Calculated properties

| Compound | Case | Theory | Remark | Result |
|---|---|---|---|---|
| amorphous SiO₂ surface with 1.4 free OH/nm² | etch step (*O)SiF3 + HF(g) + H2O(g) → *OH + H2O(g) + SiF4(g) (HF breaking the last Si-O back bond, with H2O as the proton's relay; once the site has reacted with 2 HF), Si site with initial Si-F bond lengths of 1.56, 1.57 and 1.58 Å and Si-O of 1.59 Å, cleavage of the 1.59 Å bond, 1.45 nm² surface cell | RPBE//r2SCAN+rVV10 | r2SCAN+rVV10 missed its lab check on barriers; a higher saddle may lie on the way; one patch of a glass that a learned potential made; one site of one small amorphous model; the saddle covers only a later part of the step; the surface is metastable, as it has a lower form | ETS (relative to separated reactants) 0.51 eV |
| bare Ru(0001) slab | reaction [C3H8N]* + Hf(NMe2)4 → NMe2* + [C3H8N]Hf(NMe2)3* (Hf(NMe2)4 = tetrakis(dimethylamido)hafnium) at a full inhibitor layer of trimethylamine (bound by NMe3 → C3H8N* + ½ H2; 3.2 per nm²), cell footprint 1.57 nm² | r2SCAN+rVV10 | not checked against measurements; from a constrained structure, not a true saddle; the true top may be higher | apparent activation energy relative to the separated reactants 0.63 eV; activation barrier from the adsorbed state 1.44 eV |
| bare W(110) | reaction Hf(OtBu)4 → C16H35HfO4* + H* (by C-H scission; Hf(OtBu)4 = tetrakis(tert-butoxo)hafnium) at a full inhibitor layer of butylphosphonic acid (bound by BuPO3H2 → PC4H10O3* + ½ H2; 5.4 per nm²), 1.48 nm² cell | optB88-vdW//r2SCAN+rVV10 | not checked against measurements; a surface atom is drawn up, over an unknown barrier; from a constrained structure, not a true saddle | apparent activation energy relative to the separated reactants 6.83 eV; activation barrier from the adsorbed state 8.04 eV; ΔETS, inhibited minus uninhibited surface, each at its best site 9.18 eV |
| amorphous Al₂O₃ film surface with an areal OH density of 7.2/nm² | reaction O-H* + Ru(EtCp)2 → O-Ru(EtCp)* + EtCpH (Ru(EtCp)2 = bis(ethylcyclopentadienyl)ruthenium) at a full inhibitor layer of (dimethylamino)trimethylsilane (bound by SiMe3(NMe2) + H* → SiC3H9* + C2H7N; 2.7 per nm²), less one molecule per cell,, cell footprint 1.11 nm² | ωB97M-V//r2SCAN+rVV10 | not checked against measurements; an unconfirmed saddle; one patch of a glass that a learned potential made; the slab has a lower form | apparent activation energy relative to the separated reactants 2.16 eV; activation barrier from the adsorbed state 3.23 eV; ΔETS, inhibited minus uninhibited surface, each at its best site 1.13 eV |